Calculated properties

Within mBEEF, the CrPdAs (010) surface (Pnma, orthorhombic) (3.8 Å thick layer) is found to have a work function of 4.73 eV.